DFT results

According to r2SCAN+rVV10, Lu2MgSe4 (No. 227) (remark: without LO-TO splitting) has a highest zone-center phonon frequency of 270 cm⁻¹. At the r²SCAN level, Li10Sc3TeBr17 (No. 10) (remark: without LO-TO splitting) shows a highest zone-center phonon frequency of 363 cm⁻¹. At the r²SCAN level, defect pyrochlore NaTaO3 (remark: without LO-TO splitting) shows a highest zone-center phonon frequency of 907 cm⁻¹. At the r2SCAN+rVV10 level, SnP2O7 (No. 148) (remark: without LO-TO splitting) shows a highest zone-center phonon frequency of 1181 cm⁻¹.